DFT results

## CdPo (F-43m), (331) surface
DFT (r2SCAN) results
γ_surf: 0.30 J/m2

## monoclinic Cu2SiS3 (Cc), Al on Si's site
the study of a defect in DD-RSH-CAM (with r2SCAN's lattice and size correction) results
DD-RSH-CAM acceptor ionisation energy of the defect, measured from the valence band edge: 0.93 eV
DD-RSH-CAM depth of the defect's deepest level from the nearer band edge: 0.93 eV